DFT results

| Compound | Method | Remark | log10 of the rate constant for desorption in s⁻¹ at 200 °C | log10 of the rate constant for desorption in s⁻¹ at 300 °C | log10 of the rate constant for desorption in s⁻¹ at 400 °C |
|---|---|---|---|---|---|
| cyclo[CH(CH2CH3)CH2CH2CH2CH2] surface species on rhodium (111) | detailed balance with unit sticking on rev-vdW-DF2 | this method missed its lab check on binding energies | 7.4 | 9.0 | 10.2 |
| adsorbed cyclo[CH2CH2CH2CH2CH2] on the Ni-terminated δ-Ni2Si(100) surface (axes b < a < c) | detailed balance with unit sticking on optB88-vdW//rev-vdW-DF2 | the same calculation in rev-vdW-DF2 missed its lab check on binding energies | 8.1 | 9.5 | 10.4 |
| CH3CCCCH adsorbed on Mo(110) | detailed balance with unit sticking on optB88-vdW//rev-vdW-DF2 | the same calculation in rev-vdW-DF2 missed its lab check on binding energies | -37.8 | -27.9 | -21.0 |
| SiBr3N(CH3)2 adsorbed on Si-terminated C54-TiSi2(111) | detailed balance with unit sticking on r2SCAN+rVV10//rev-vdW-DF2 | the same calculation in rev-vdW-DF2 missed its lab check on binding energies | 11.1 | 12.3 | 13.1 |
| C2H2 adsorbed on RhAl(110) exposing both Al and Rh atoms | detailed balance with unit sticking on r2SCAN+rVV10//rev-vdW-DF2 | the same calculation in rev-vdW-DF2 missed its lab check on binding energies | -10.8 | -6.0 | -2.6 |
| Ti(CH3CH(CH3)O)4 adsorbed on Al-terminated γ-TiAl(110) | detailed balance with unit sticking on optB88-vdW//rev-vdW-DF2 | the same calculation in rev-vdW-DF2 missed its lab check on binding energies | -13.9 | -7.5 | -2.9 |
| Si3H8 adsorbed on the NiSi (010) facet terminated by nickel and silicon (b axis shortest, c axis longest) | detailed balance with unit sticking on r2SCAN+rVV10//rev-vdW-DF2 | the same calculation in rev-vdW-DF2 missed its lab check on binding energies; an adsorbate has partly split; some starts fell apart, so it may be short-lived | -1.2 | 2.2 | 4.6 |
| HBr* on Al-terminated Al3Ti(110) | detailed balance with unit sticking on optB88-vdW//rev-vdW-DF2 | the same calculation in rev-vdW-DF2 missed its lab check on binding energies | 11.2 | 11.7 | 12.0 |
| CH3NCCH2 adsorbed on NiAl(110) exposing both Al and Ni atoms | detailed balance with unit sticking on optB88-vdW//rev-vdW-DF2 | the same calculation in rev-vdW-DF2 missed its lab check on binding energies | -0.6 | 2.7 | 5.1 |
| AlCl2I adsorbed on Al-terminated θ-CuAl2(001) | detailed balance with unit sticking on r2SCAN+rVV10//rev-vdW-DF2 | the same calculation in rev-vdW-DF2 missed its lab check on binding energies | -3.2 | 0.3 | 2.7 |
| SiCl2/Ni(111) | detailed balance with unit sticking on rev-vdW-DF2 | this method missed its lab check on binding energies | -12.9 | -7.8 | -4.3 |
| Si3H8 adsorbed on Si-terminated hexagonal MoSi2(10-11) | detailed balance with unit sticking on rev-vdW-DF2 | this method missed its lab check on binding energies | 11.2 | 12.0 | 12.5 |
| cyclo[CH2CH2CH2CH2CHCH] surface species on tungsten (110) | detailed balance with unit sticking on r2SCAN+rVV10//rev-vdW-DF2 | the same calculation in rev-vdW-DF2 missed its lab check on binding energies | -6.5 | -2.3 | 0.7 |
| NH3 adsorbed on CoSi(100) exposing both Co and Si atoms | detailed balance with unit sticking on optB88-vdW//rev-vdW-DF2 | the same calculation in rev-vdW-DF2 missed its lab check on binding energies | 4.0 | 6.0 | 7.4 |
| PtO2/Pt(111) | detailed balance with unit sticking on r2SCAN+rVV10//rev-vdW-DF2 | the same calculation in rev-vdW-DF2 missed its lab check on binding energies | -21.1 | -14.4 | -9.8 |
| SiF3N(CH3)2 adsorbed on Si-terminated PtSi(011) (axes b < a < c) | detailed balance with unit sticking on r2SCAN+rVV10//rev-vdW-DF2 | the same calculation in rev-vdW-DF2 missed its lab check on binding energies | 7.5 | 9.4 | 10.6 |
| SiBr4* on Si-terminated NbSi2(10-12) | detailed balance with unit sticking on r2SCAN+rVV10//rev-vdW-DF2 | the same calculation in rev-vdW-DF2 missed its lab check on binding energies | 11.8 | 12.5 | 13.0 |
| CH3NCCH2/Ru(10-11) | detailed balance with unit sticking on optB88-vdW//rev-vdW-DF2 | the same calculation in rev-vdW-DF2 missed its lab check on binding energies | -16.5 | -10.4 | -6.0 |
| SiF4 adsorbed on Co/Si-terminated CoSi2(110) | detailed balance with unit sticking on optB88-vdW//rev-vdW-DF2 | the same calculation in rev-vdW-DF2 missed its lab check on binding energies | 12.2 | 12.6 | 12.8 |
| H2 on Si-terminated RhSi(011) (MnP prototype, axes b < a < c) | detailed balance with unit sticking on r2SCAN+rVV10//rev-vdW-DF2 | the same calculation in rev-vdW-DF2 missed its lab check on binding energies | 11.7 | 11.7 | 11.6 |
| HfCl4 adsorbed on the Si-terminated HfSi(210) surface (b < c < a) | detailed balance with unit sticking on r2SCAN+rVV10//rev-vdW-DF2 | the same calculation in rev-vdW-DF2 missed its lab check on binding energies | -12.2 | -7.1 | -3.5 |
| ZrI3 adsorbed on Si-terminated ZrSi2(021) (axes c < a < b) | detailed balance with unit sticking on RPBE//rev-vdW-DF2 | the same calculation in rev-vdW-DF2 missed its lab check on binding energies | -5.5 | -1.4 | 1.4 |
| MoF3* on Si-terminated Mo3Si(110) | detailed balance with unit sticking on rev-vdW-DF2 | this method missed its lab check on binding energies | -21.5 | -14.7 | -9.9 |
| SiH2F2/Ir(211) | detailed balance with unit sticking on r2SCAN+rVV10//rev-vdW-DF2 | the same calculation in rev-vdW-DF2 missed its lab check on binding energies; some starts fell apart, so it may be short-lived | 10.8 | 11.4 | 11.8 |